Computed values

Sn₃CuZr₅ in P6₃/mcm, geometry optimized at the r²SCAN level; r2SCAN + Boltzmann transport with a constant mean free path (remark: this method missed its lab check; a component's sign depends on the scattering that is assumed; may not be converged; the bands' parts of the mean Hall coefficient nearly cancel, so unequal scattering could change even its sign; so anisotropic that a polycrystal's value can lie far from the mean); ordinary low-field Hall coefficient RH for B ∥ a at 295 K (negative for electrons): 0.497 ×10⁻¹⁰ m³/C; low-field ordinary RH (295 K, H ∥ c): 3.27 ×10⁻¹⁰ m³/C; ordinary Hall coefficient R0 in the weak-field limit at 295 K, averaged over directions (negative for electron-like carriers): 1.42 ×10⁻¹⁰ m³/C
superlattice of alternating rutile TiO₂ and ZrO₂ layers in the (100) orientation, 2 and 1 cation planes in turn, stress-free, space group Pnn2, the ideal rutile cell's axes, single domain at 0 K and fixed strain; DFT (PBEsol) (remark: the same calculation in r2SCAN+rVV10 missed its lab check; the rutile cell can't hold a distortion that may lower it; the cell is polar, so this may be a frozen ferroelectric's response; undoped rutile TiO2 comes out much too soft); orientationally averaged static dielectric constant: 58.0; out-of-plane static dielectric constant: 58.6; zero-frequency relative permittivity along a: 58.6; static εr along b: 65.0; static permittivity εc: 50.2
Ti,C-codoped wurtzite AlN with 2.08% of the cation sites occupied by Ti and 2.08% of the anion sites by C, zero stress, one Al₄₇TiCN₄₇ special quasirandom structure (SQS); r2SCAN+rVV10; mean Born effective charge of Al, ⊥ c: 2.54 e; mean Born dynamical charge of Al along [0001] or [001] (c axis): 2.70 e; mean Born effective charge of Ti, ⊥ c: 2.71 e; mean Born dynamical charge of Ti along [0001] or [001] (c axis): 3.54 e; mean Born effective charge of N, ⊥ c: -2.56 e; mean Born dynamical charge of N along [0001] or [001] (c axis): -2.70 e
polar orthorhombic HfO₂ (space group Pca2_1) with 6.25% of the cations replaced by Y and 6.25% by Ta, zero external stress, one Hf₂₈Y₂Ta₂O₆₄ SQS supercell, one domain, index 1 for the long axis and 3 for the polar axis, pointing along P relative to fluorite; DFT (r2SCAN) (remark: not checked against measurements); C11: 370 GPa; C22: 407 GPa; C33: 398 GPa; C23: 131 GPa; C13: 108 GPa; C12: 142 GPa
heavily antimony-doped SiGe (F-43m, 1.5×10²¹ dopant atoms/cm³ on 6.25% of the germanium sites), periodically doped ordered alloy, neutral impurities, r2SCAN cell parameters from before doping, excluding SOC; DFT (r2SCAN) (remark: the same calculation in HSE06 missed its lab check; the sampled k-points may miss some valleys); Fermi level with the valence band maximum set to zero: 1.110 eV; electron optical mass: 0.392 m₀; Drude plasma frequency: 2.27 eV
first transition state in the aqueous cleavage of the Si-C bond of Si(OH)3-CH3 (a cluster model of a low-k organosilicate) by F⁻ with NH4⁺, 3 further explicit waters, etchant at 1 mol/L, its parts already together, associative path; at this point: Si-F forms; B3LYP-D4/C-PCM; d(Si–C) for the bond to the leaving group: 1.856 angstrom; magnitude of the unstable-mode frequency: 163 cm⁻¹; forming Si–F bond distance: 2.277 angstrom; ∠(incoming group···central atom–leaving group): 85 deg
shorted metal-ferroelectric-metal structure of Pca2_1 Hf₀.₅Zr₀.₅O₂(001) with O-terminated IrO₂(100) as top and bottom electrodes, 8 cation planes thick, ordered alloy, rutile IrO2 strained to fit the film, abrupt single-domain model, polarization counted from cubic fluorite, polarized from bottom to top, with one O moved from the film's outermost layer into the electrode at the bottom interface, one per 79 Å², neutral cell; r2SCAN+rVV10 (remark: not checked against measurements; the defect is spread over several sites; an unfinished lab check has two electrodes in the wrong order; the film became distorted at an interface); E(O moved into electrode) − E(O on its original site): 5.30 eV
*AlCl₂I → *AlClI + *Cl on the Al/Rh-terminated RhAl(110) facet; harmonic transition-state theory on RPBE//rev-vdW-DF2 (remark: the saddle has no imaginary mode on a rigid slab); log10 of the reactive sticking probability at 300 °C: 0.0
amorphous Si2N2O with 1.7 NH2, 3.4 OH and 3.4 NH per nm², reaction O-H* + Hf(NMe2)4 → O-Hf(NMe2)3* + HNMe2 (with further changes of bonds; Hf(NMe2)4 = tetrakis(dimethylamido)hafnium), 1.18 nm² cell; optB88-vdW//r2SCAN+rVV10 (remark: not checked against measurements; its edge-sharing tetrahedra may be unusually reactive; one patch of a glass that a learned potential made; the slab has a lower form); ΔE_rxn (separated reactants → separated products, surface annealed): -1.85 eV
L1₂-ordered AgPt₃; r2SCAN + Boltzmann transport (remark: this method missed its lab check); electron mean free path λ at 295 K, from the ρλ product and the phonon-limited resistivity: 7.67 nm; current-weighted electron mean free path at 295 K: 10.6 nm
lone cobalt atom on a free-standing one-layer 1H-MoTe₂ membrane with one missing Te atom in the top face, as-landed position, atom supplied from below; r2SCAN+rVV10 (remark: this method missed its lab check); z − z_mid, with z_mid the mid-plane of the sheet: -3.40 angstrom
gas-phase reaction Al(CH3CH(CH2)CH3)Cl2 → Al(CH3)Cl2 + CH3CHCH2; r2SCAN+rVV10//PBE0-D3(BJ) (remark: not checked against measurements); molar reaction enthalpy at 298 K: 82.3 kJ mol⁻¹
free-standing θ-Al₂O₃(001) slab (C2/m) with 6 cation layers, planes indexed in a 11.8 × 2.9 × 5.6 Å lattice, (2×1) surface mesh, loading of 1 H₂O/34 Å² on each face; r2SCAN+rVV10 (remark: not checked against measurements); cation Bader charge averaged over cation layer 1 on both sides (layer 1 = outermost): 2.50 e; cation Bader charge averaged over cation layer 2 on both sides (layer 1 = outermost): 2.50 e; cation Bader charge averaged over cation layer 3 on both sides (layer 1 = outermost): 2.50 e
wurtzite AlN with Mg on 4.17% of the cation sites and Si on 4.17% of the cation sites, stress-free, one quasi-random Al44Mg2Si2N48 cell, single domain; r2SCAN+rVV10; clamped-ion contribution to the piezoelectric constant e33: -0.43 C m⁻²; internal-strain part of the piezoelectric stress constant e33: 1.92 C m⁻²; clamped-ion elastic stiffness C33: 472 GPa
an isolated pair of neutral Ca and Rh atoms, lowest electronic state found, head-on collision, by centre-of-mass energy; scalar-relativistic r2SCAN (remark: not checked against measurements); minimum interatomic separation R_min in a collision at 1000 eV: 0.581 angstrom; minimum interatomic separation R_min in a collision at 3000 eV: 0.3978 angstrom
amorphous In-Zn-O with In:Zn = 1:3, Zn atom (neighbours O at 2.01, 2.13, 2.15, 2.26 and 2.34 Å; H at 1.71 Å; nearest metal Zn at 2.82 Å; 1.71 Å from the defect) at interstitial H (charge -1; as H on metal; nearest metals Zn at 1.7 Å, Zn at 1.7 Å, In at 2.6 Å, Zn at 2.8 Å and Zn at 3.0 Å); DFT (r2SCAN) (remark: not checked against measurements; a learned potential made the glass; usually not the lowest form at this charge; includes a lasting rearrangement of the glass; without the cell's charged background, about 0.2 eV higher per unit of positive charge; with the core hole its sign may differ); initial-state Zn 1s core-level shift (CLS) from the mean Zn binding energy in the defect-free film: -0.11 eV; initial-state Zn 1s core-level binding energy shift relative to the same atom in the defect-free structure: 0.27 eV